[PBEsol+SOC] trigonal FeCo3Ni8 (space group P-31m), (10-10) surface plane, 3.7 Å slab: γ_surf = 2.8 J m-2
[r2SCAN] BaAu2InBi (space group I-4m2), (100) surface, 7.0 Å film: γ_surf = 0.6 J m-2